DFT results

LuRbCs$_2$H$_6$ [#225] by r2SCAN meta-GGA → density 3.90 g/cm³, cohesive energy 2.44 eV/atom
Pb$_2$Zr (0001) [#180] by r2SCAN meta-GGA → work function 3.91 eV
HgAgHf$_4$ [#123] by r2SCAN+rVV10 → density 13.67 g/cm³, energy above competing phases 2 meV/atom, cohesive energy 5.26 eV/atom, states at Fermi level 0.54 per eV per atom
Ag2GaAlO4 [Pc] by HSE06 hybrid DFT → calculated band gap 2.16 eV
Na3SeS2 [P-62m], (21-32) surface by r2SCAN+rVV10 (remark: perhaps lowered by a distortion) → surface energy 0.48 J/m2
tetragonal NdIr<sub>2</sub>Si<sub>2</sub> (001) [I4/mmm], terminated at a different atomic plane by r2SCAN meta-GGA → surface energy 1.60 J/m2
Ba$_4$Cu$_3$O$_9$C [#44], ion: O, by: vacancy, directions: 3 by a search for hops corrected in HSE06 (with a learned potential, which alone relaxed some or all structures) → migration barrier for O by vacancies in all three directions, by HSE06 0.68 eV
ZnSiTeO$_6$ [#149] by DD-RSH-CAM with spin-orbit coupling → calculated band gap 6.19 eV
TiPtAl5 [P4/mmm] by r2SCAN meta-GGA → volume 16.3 Å³/atom
InMgCaSiSb [#156] by r2SCANh → energy of formation -0.55 eV/atom
La$_3$BC$_2$O [#63] by r2SCAN meta-GGA → volume 17.3 Å³/atom
Al3RuO6 [R-3c], (12-32) surface by r2SCAN meta-GGA → surface energy 2.10 J/m2